O interstitial near the amorphous HfO2/amorphous Al2O3 interface, inside the amorphous HfO2 film, 1.8 Å off interface 1, +2 state bonded to 2 aluminum and 1 oxygen, -2 state bonded to 4 aluminum | TASK (remark: one site in one model; a metastable level in HSE06; the glass itself may hold the carrier; the defect moves or rebonds away from this site; its depth differs with its charge; the same calculation in HSE06 missed its lab check) | E(+1/0) − E_V, with E_V of amorphous HfO2: 0.03 eV
O monovacancy next to 2 Al substituted for 2 Hf near the interface of amorphous SiO2 capped with amorphous HfO2, 1.2 Å from interface 1 on the amorphous HfO2 side | r2SCAN (remark: one site in one model; a metastable level in HSE06; the glass itself may hold the carrier; a nearby site is lower; a lower state of another sort isn't counted; includes a wider rearrangement of the stack; the same calculation in HSE06 missed its lab check) | E(-1/-2) − E_V, with E_V of amorphous HfO2: 3.97 eV